Calculated properties

Task: estimate the PET-MAD-S 1.6 (machine-learned potential) result for Hf$_{12}$IrPt$_3$ (Fm$\bar{3}$, no. 202).
Answer: isotropic shear modulus μ (Hill approximation) 15.27 GPa, Young's modulus (Voigt–Reuss–Hill average) 44.05 GPa, highest Γ-point phonon frequency of the simulation cell 204.7 cm-1, ΔH$_{mix}$ relative to Hf$_3$Pt (Pm$\bar{3}$n) and Hf$_3$Ir (Pm$\bar{3}$n) -3.403 meV per atom and isotropic Poisson ratio (VRH) 0.442

Q: What does MACE-MPA-0 (machine-learned potential) give for La$_2$SiZn (P2$_1$/m, no. 11)?
A: The isotropic shear modulus μ (Hill approximation) is 19.86 GPa, the Young's modulus (Voigt–Reuss–Hill average) is 51.82 GPa, the isotropic Poisson ratio (VRH) is 0.304, the v$_L$ (polycrystal) is 3.491 km/s, the isotropic aggregate V$_S$ is 1.851 km/s and the θ$_D$ from the mean sound velocity is 206.4 K.

Task: estimate the rigid-ion Morse (force field) result for Zr4TiSn3O16 (Pmm2).
Answer: isotropic shear modulus μ (Hill approximation) 114.7 GPa, Young's modulus (Voigt–Reuss–Hill average) 296.9 GPa, highest Γ-point phonon frequency of the simulation cell 952.1 cm-1, isotropic Poisson ratio (VRH) 0.294, v$_L$ (polycrystal) 8.239 km/s and isotropic aggregate V$_S$ 4.449 km/s

Q: What does MACE-MPA-0 (machine-learned potential) give for Al$_2$As$_5$Sc$_4$Se (P1, no. 1)?
A: The isotropic shear modulus μ (Hill approximation) is 42.67 GPa, the Young's modulus (Voigt–Reuss–Hill average) is 106.9 GPa, the highest Γ-point phonon frequency of the simulation cell is 250.5 cm-1, the ΔH$_{mix}$ relative to Sc$_6$As$_5$Se (C2/m) and Al$_6$As$_5$Se (C2/m) is 81.36 meV per atom, the isotropic Poisson ratio (VRH) is 0.253 and the v$_L$ (polycrystal) is 5.226 km/s.

Q: What does MACE-MPA-0 (machine-learned potential) give for Ag$_5$Cu$_3$ (I4mm, no. 107)?
A: The isotropic shear modulus μ (Hill approximation) is 29.65 GPa, the Young's modulus (Voigt–Reuss–Hill average) is 80.53 GPa, the C$_{11}$ is 118.8 GPa, the C$_{12}$ is 77.12 GPa, the C$_{13}$ is 86.78 GPa and the C$_{33}$ is 110.4 GPa.

Task: estimate the DFT (r2SCAN) result for inverse perovskite OSnSr$_3$.
Answer: isotropic shear modulus μ (Hill approximation) 40.05 GPa, Young's modulus (Voigt–Reuss–Hill average) 94.40 GPa, isotropic Poisson ratio (VRH) 0.179, v$_L$ (polycrystal) 4.605 km/s, isotropic aggregate V$_S$ 2.880 km/s and θ$_D$ from the mean sound velocity 313.5 K

Task: estimate the MACE-MPA-0 (machine-learned potential) result for Ni$_3$WZn$_2$ (P4/mmm, no. 123).
Answer: isotropic shear modulus μ (Hill approximation) 70.76 GPa, Young's modulus (Voigt–Reuss–Hill average) 186.8 GPa, C$_{11}$ 270.4 GPa, C$_{12}$ 113.0 GPa, C$_{13}$ 147.7 GPa and C$_{33}$ 201.6 GPa

Task: estimate the MACE-MPA-0 (machine-learned potential) result for Ba$_3$LaMg$_{10}$Si$_6$ (I4mm, no. 107).
Answer: isotropic shear modulus μ (Hill approximation) 30.51 GPa, Young's modulus (Voigt–Reuss–Hill average) 74.55 GPa, highest Γ-point phonon frequency of the simulation cell 310.9 cm-1, ΔH$_{mix}$ relative to La$_2$Mg$_5$Si$_3$ (P4mm) and Ba$_2$Mg$_5$Si$_3$ (P4mm) 17.40 meV per atom, isotropic Poisson ratio (VRH) 0.222 and v$_L$ (polycrystal) 5.152 km/s

Task: estimate the DFT (PBEsol) result for F$_6$HgRbSc (P312, no. 149).
Answer: isotropic shear modulus μ (Hill approximation) 9.26 GPa, Young's modulus (Voigt–Reuss–Hill average) 24.84 GPa, C$_{11}$ 55.92 GPa and C$_{12}$ 37.92 GPa

Q: What does EAM (force field) give for AlCoNiPt (R3m, no. 160) (remark: doubtful: it relaxed to a cell whose proportions differ from the given one's by over 8%)?
A: The isotropic shear modulus μ (Hill approximation) is 49.44 GPa, the Young's modulus (Voigt–Reuss–Hill average) is 134.3 GPa, the C$_{11}$ is 239.8 GPa, the C$_{12}$ is 132.4 GPa, the C$_{13}$ is 112.0 GPa and the C$_{33}$ is 231.6 GPa.

Task: estimate the EAM (force field) result for Ti2Au (I4/mmm) (remark: doubtful: it relaxed to a cell whose proportions differ from the given one's by over 8%).
Answer: isotropic shear modulus μ (Hill approximation) 26.93 GPa, Young's modulus (Voigt–Reuss–Hill average) 74.69 GPa, C$_{11}$ 162.1 GPa, C$_{12}$ 65.52 GPa, C$_{13}$ 100.5 GPa and C$_{33}$ 130.0 GPa

Task: estimate the MACE-MPA-0+D3(BJ) (machine-learned potential) result for Bi$_6$S$_4$Se$_2$Te$_3$ (Cm, no. 8).
Answer: isotropic shear modulus μ (Hill approximation) 16.89 GPa, Young's modulus (Voigt–Reuss–Hill average) 43.53 GPa, highest Γ-point phonon frequency of the simulation cell 237.1 cm-1, ΔH$_{mix}$ relative to Bi$_2$Se$_2$Te (R3m) and Bi$_2$S$_2$Te (R3m) 1.917 meV per atom and isotropic Poisson ratio (VRH) 0.289

Q: What does DFT (PBEsol) give for HgZn3Se3Te (Pm)?
A: The isotropic shear modulus μ (Hill approximation) is 22.17 GPa, the Young's modulus (Voigt–Reuss–Hill average) is 58.81 GPa and the isotropic Poisson ratio (VRH) is 0.326.

Q: What does PET-MAD-S 1.6 (machine-learned potential) give for Rh$_4$Sc (I4/m, no. 87)?
A: The isotropic shear modulus μ (Hill approximation) is 89.91 GPa, the Young's modulus (Voigt–Reuss–Hill average) is 232.6 GPa, the C$_{11}$ is 288.2 GPa, the C$_{12}$ is 131.1 GPa, the C$_{13}$ is 142.4 GPa and the C$_{33}$ is 279.0 GPa.

Q: What does PET-OMAD-S (machine-learned potential) give for GeS$_4$Sc$_5$Se (C2/m, no. 12)?
A: The isotropic shear modulus μ (Hill approximation) is 50.35 GPa, the Young's modulus (Voigt–Reuss–Hill average) is 123.7 GPa, the highest Γ-point phonon frequency of the simulation cell is 305.8 cm-1, the ΔH$_{mix}$ relative to Sc$_5$GeSe$_5$ (C2/m) and Sc$_5$GeS$_5$ (C2/m) is -1.376 meV per atom, the isotropic Poisson ratio (VRH) is 0.229 and the v$_L$ (polycrystal) is 6.065 km/s.

Task: estimate the PET-MAD-S 1.6+D3(BJ) (machine-learned potential) result for InTe (C2/m, no. 12).
Answer: isotropic shear modulus μ (Hill approximation) 12.92 GPa, Young's modulus (Voigt–Reuss–Hill average) 33.10 GPa and isotropic Poisson ratio (VRH) 0.281